Simulation summary

Ga2O3 in the amorphous state, O atom (bonded to 3 Ga; 2.42 Å from the defect) at an O vacancy holding one H (charge +1; as H on metal; the missing O was bonded to 3 Ga; nearest metals Ga at 1.8 Å, Ga at 2.0 Å, Ga at 2.3 Å, Ga at 3.1 Å and Ga at 3.2 Å) by DFT-r2SCAN (remark: such values missed their lab check; a learned potential made the glass) => C_Q (e²qQ/h) of ¹⁷O 4.03 MHz, EFG asymmetry parameter η 0.49
B–O scission by aqueous F⁻ in borosilicate glass modeled as the B(OH)F–OSi(OH)3 cluster, plus 3 explicit H2O, etchant conc. 1 M, proceeding associatively by LC-ωPBE-D3(BJ)/SMD//B3LYP-D4 (remark: this method missed its lab check; the change with temperature is unreliable; rough, as its top isn't a saddle) => log10 k (Eyring, per bond, k in s⁻¹, 80 °C, 1 M etchant) -1.6
gaseous IrF, name: iridium monofluoride by ωB97M-V without VV10//ωB97X-D3(BJ) => dipole moment μ 3.60 D
V_O defect in a TiN(111)–orthorhombic Hf0.5Zr0.5O2–TiN(111) capacitor with 5.6×10¹⁴ cm⁻² of excess oxygen, in o-Hf0.5Zr0.5O2, 8.8 Å from the electrode surface plane at interface 2, 1 Hf + 2 Zr site coordination, areal density 6.3×10¹³ cm⁻² by DFT-r2SCAN (remark: one site in one model; not checked against measurements) => defect formation energy at the electrode Fermi level, referenced to O2 molecules 6.62 eV, energy change on transferring O from this site to an interstitial site within the gate metal (negative if favorable) 7.75 eV, E_scav(O), this site → pre-existing V_N in the electrode (negative = exothermic) 1.69 eV, segregation energy of this site's O to the nearer interface (negative = segregation favored) 2.79 eV
a-HfO2 with OH coverage of 6.7 nm⁻², C atom (in C5H9O2; bonded to 3 H and C; one of 3 alike) of reacted tBuCOOH (split into C5H9O2 (on Hf) and H (on O)), 0.84 nm⁻² coverage by PBEsol ΔSCF on r2SCAN+rVV10 geometries (remark: not checked against measurements; one small patch, and a learned potential made the glass; other products may be lower) => core-level C 1s binding-energy shift (relative to C bonded to 3 H and C in gaseous tBuCOOH) -0.85 eV
breakup of free YCl2(NCO)⁺ into the NCO⁺ fragment ion and its neutral partner YCl2 by ωB97M-V//ωB97X-D3(BJ) (remark: not checked against measurements) => dissociation energy at 0 K 6.66 eV
wurtzite AlN, diffusion of nitrogen-site carbon via nitrogen vacancies, path: the lowest for long-range travel within one plane, charge 0 by DFT-PBEsol (remark: not checked against measurements) => diffusion energy barrier 4.53 eV
Zn-site-doped ZnO (P63mc, [Be]/([Be]+[Zn]) = 2.78%, N_Be = 1.2×10²¹ cm⁻³), neutral dopants on a regular lattice, r2SCAN cell of the dopant-free crystal, SOC off by DFT-r2SCAN (remark: the same calculation in HSE06 missed its lab check) => theoretical ΔEg on doping (host-like band edges) 0.057 eV